hexagonal lanthanum(III) oxide, Mn at the La position (Mn(La)), charge -1, spin 5/2, about C3v symmetry, nucleus: O with 1 Mn at 2.08 Å and 3 La at 2.41 to 2.48 Å, 2.08 Å from the atom with the most spin, mean of 3 alike
functional: hybrid DFT (HSE06)
smallest-magnitude principal value of the ¹⁷O hyperfine tensor: -3.35 MHz
principal component of A(¹⁷O) with the second-largest magnitude: -4.35 MHz
principal component of A(¹⁷O) with the largest absolute value: -4.73 MHz
core-polarization contribution to the ¹⁷O isotropic hyperfine coupling constant: 1.01 MHz

reaction Ti(C6H6)2(g) + 14 H2(g) + 2 SiH4(g) → TiSi2(s) + 12 CH4(g)
functional: ωB97M(2) with measured sublimation enthalpies and rev-vdW-DF2's formation energy of the solid
remark: the same calculation in ωB97M-V missed its lab check
reaction enthalpy at 298 K: -13.66 eV

amorphous indium-gallium oxide (1:1 In:Ga), O atom (neighbours In at 2.04 Å (which has 5 O), In at 2.07 Å (5 O), In at 2.10 Å (5 O); 2.58 Å from the defect) at an O vacancy (charge +2; the missing O was bonded to 3 In and 1 Ga; nearest metals In at 2.4 Å, In at 2.5 Å, Ga at 2.7 Å, In at 2.7 Å and Ga at 3.2 Å), 1 eV broadening, energies calibrated against the measured ZnO peak
functional: r2SCAN with half a core hole
remark: not checked against measurements; a learned potential made the glass; the structure isn't a minimum in HSE06
O K-edge absorption cross section at the 1st of 4 peaks: 0.94 Mb
O K-edge absorption cross section at the 2nd of 4 peaks: 0.83 Mb
absolute height of the 3rd of 4 oxygen K-edge absorption peaks: 0.98 Mb
O K-edge absorption cross section at the 4th of 4 peaks: 0.51 Mb

N_O near the a-SiO2/a-InGaZnO4 interface, 3.0 angstroms inside the InGaZnO4 (amorphous) from interface 1
functional: TASK
remark: one site in one model; one charge is only metastable; the glass itself may hold the carrier; includes a wider rearrangement of the stack; an unsure charge correction; its depth differs with its charge; the same calculation in HSE06 missed its lab check
Et − Ev (+7/+5), a-InGaZnO4: -0.74 eV

BPSG (Si28B6P4O75 model, Si:B:P = 14:3:2), reaction Si-O + CH3OH → Si-OCH3 + H-O of one molecule with one Si-O bond, one site selected for a low-lying product, d(Si–O) = 1.64 Å, ∠Si–O–P = 137°, attacked Si with 4 O neighbors, leaving O with 1 P and 1 Si
functional: r2SCAN+rVV10
remark: the glass is a bond-switching model
zero-point energy correction to the pre-reaction complex energy (relative to the free gas and the empty glass): 0.05 eV
ZPE correction to the TS energy (relative to the gas-phase molecule and the empty glass): 0.02 eV
reaction-energy zero-point correction ΔZPE (free gas and pristine glass as reference): 0.06 eV

MgF2 bulk phase (P42/mnm), etch reaction MgF2(s) + N2H4(g) → MgF2(N2H4)(g)
functional: HSE06-D3(BJ)//r2SCAN+rVV10
remark: only r2SCAN+rVV10 has a lab check's verdict
overall reaction energy per atom removed: 2.89 eV

alpha-quartz germanium oxide, Al–Si defect pair (Al(Ge)–Si(Ge)), charge +1, spin 1, about C1 symmetry, nucleus: O with 1 Si at 1.70 Å and 1 Al at 1.82 Å, 2.87 Å from the atom with the most spin
functional: r2SCAN on HSE06 geometries
oxygen-17 quadrupole coupling constant (QCC): -9.52 MHz
atomic spin population (Voronoi partitioning): 0.627 electrons

amorphous gallium-zinc oxide (1:2 Ga:Zn), O atom (bonded to 1 Ga and 3 Zn at 1.84 to 2.28 Å), defect-free, melt-quenched sample 3
functional: DFT (r2SCAN)
remark: such values missed their lab check; a learned potential made the glass
¹⁷O quadrupolar coupling constant C_Q: 2.43 MHz
asymmetry parameter η of the electric field gradient tensor: 0.49